formula; symmetry; system; theory; remark; result
wurtzite GaN; P63mc; interstitial F, with the pure elements as reservoirs; rev-vdW-DF2 with HSE06 band edges; "a lower state may be missing; not checked against measurements"; "defect formation energy at mid-gap 0.30 eV; stable charge state q at midgap E_F -1 e"
bare Cu(111) surface; -; ordered monolayer of the alkyne C20H38 (R-C≡CH → RCC* + ½ H2, R = octadecyl), molecular coverage 3.64 nm⁻², 1 per periodic cell; BEEF-vdW on rev-vdW-DF2 geometries; not checked against measurements; "average reaction energy per adsorbate (uncoated surface and gas as reference, negative = favourable) -1.46 eV; work function of the bare surface 4.99 eV"
Ge-Si bond oxidation in an aqueous medium with HO2⁻ as the oxidant (SiGe represented by a GeF3-SiH3 cluster); -; 3 additional explicit water molecules, 1 M etchant, stepwise oxidation; ωB97M-V/SMD//B3LYP-D4; this method missed its lab check; "E_el(reactant complex) − E_el(separated reactants) -20.3 kJ mol⁻¹; electronic energy of the intermediate relative to the separated reactants (with the bond broken and nothing in its place) -208.9 kJ/mol; electronic energy of the second transition state relative to the separated reactants (Ge-O forms and O-O breaks) -125.5 kJ/mol; ΔE_el(separated reactants → product complex) -594.4 kJ mol⁻¹"
gaseous As(OSiMe3)3; -; -; PBE0-D3(BJ); -; "minimum As-O distance from the central atom to a ligand 1.750 Å; longest arsenic-oxygen distance from centre to ligand 1.775 Å; intrinsic atomic orbital (IAO) charge of the central As atom 1.28 e; Bader charge of the central As atom 1.86 e"
isolated neutral Li–Cr diatomic system; -; sign convention: + for a positive Cr end, state: lowest found; scalar-relativistic r²SCAN; -; "μ(R = 0.07 Å) 1.06 D; μ(R = 0.1 Å) 1.02 D; μ(R = 0.125 Å) 0.92 D; μ(R = 0.15 Å) 0.82 D; μ(R = 0.2 Å) 0.68 D; μ(R = 0.25 Å) 0.62 D"
surface reaction cyclo[C(CHCH)CH(O)CHCHCHCH](ads) → cyclo[C(CHC)CH(O)CHCHCHCH](ads) + H(ads) on Ru(10-15); -; -; harmonic transition-state theory on r²SCAN+rVV10//rev-vdW-DF2; the same calculation in rev-vdW-DF2 missed its lab check on barriers; "log10 of the forward rate coefficient in s⁻¹ at 200 °C 13.0; log10 of the forward rate coefficient in s⁻¹ at 300 °C 13.1; log10 of the forward rate coefficient in s⁻¹ at 400 °C 13.1; log10 of the backward rate constant in site⁻¹ s⁻¹ at 300 °C and unit coverages 5.1"
gas-phase dissociative electron attachment e⁻ + Nb(OMe)2 → Nb(OMe) + OCH3⁻; -; -; r²SCAN-D4//ωB97X-D3(BJ); not checked against measurements; thermodynamic energy threshold E_thr at 0 K 3.56 eV
rutile TiO2 supercell (8 formula units) with 1 B substituting for Ti and 1 F for O; -; lowest-energy configuration found, relaxed to zero stress, space group P1, parent rutile axes with a ≤ b; r²SCAN+rVV10; "not checked against measurements; undoped rutile TiO2 comes out much too soft; includes local shifts around the defects"; "average Ti polar off-centering along a 0.009 Å; mean polar displacement Δ_Ti along b 0.022 Å; average c-axis polar displacement of titanium atoms 0.061 Å"